{"compound": "anatase (titanium(IV) oxide)", "system": "Ti-site Fe, charge -1, spin 5/2, about D2d symmetry, nucleus: Ti with 6 O at 1.87 to 1.99 Å, 3.75 Å from the atom with the most spin, mean of 4 alike", "method": "PBEsol on HSE06 geometries", "remark": "hardly checked against measurements for such a metal", "⁴⁷Ti Fermi contact term a_iso [MHz]": -0.59, "⁴⁷Ti anisotropic hyperfine coupling b (A∥ = a + 2b) [MHz]": -0.25}